Calculated properties

HSE06 ΔSCF on r²SCAN geometries gives a Zn atom (neighbours O at 1.92, 2.08, 2.11, 2.12 and 2.17 Å; nearest metal Ga at 2.90 Å; 2.27 Å from the defect) at interstitial H (charge +1; as a hydroxyl; nearest metals Zn at 2.3 Å, Zn at 2.4 Å, In at 2.5 Å, Ga at 2.7 Å and Ga at 3.4 Å) in amorphous InGaZnO4 of low density (5.53 g/cm³) (remark: not checked against measurements; a learned potential made the glass; without the cell's charged background, about 0.2 eV higher per unit of positive charge) a Zn 2p core-level shift (CLS) from the mean Zn binding energy in the pristine film of 0.18 eV.